Simulation summary

* reduced-density amorphous InGaZnO4 (ρ = 4.75 g cm⁻³), In atom (neighbours O at 2.09, 2.11, 2.14, 2.14 and 2.29 Å; nearest metal Ga at 3.08 Å; 3.05 Å from the defect) at an O vacancy holding two H (charge +1; as H2; the missing O was bonded to 1 Ga and 2 Zn; nearest metals Ga at 1.8 Å, Zn at 2.6 Å, Zn at 2.8 Å, In at 3.1 Å and Ga at 3.7 Å): HSE06 on r²SCAN geometries (remark: not checked against measurements; a learned potential made the glass; the structure isn't a minimum in HSE06; this method's Ga and In couplings were 30 to 70% too small in two measured radicals; the isotropic part lacks core polarization; this form is never the stable one in HSE06) ¹¹⁵In Fermi contact hyperfine coupling -17.0 MHz, ¹¹⁵In hyperfine coupling tensor principal component (smallest in magnitude) -13.8 MHz, ¹¹⁵In A-tensor principal value (middle by absolute value) -17.8 MHz, principal hyperfine parameter Aii of ¹¹⁵In (largest in magnitude) -19.3 MHz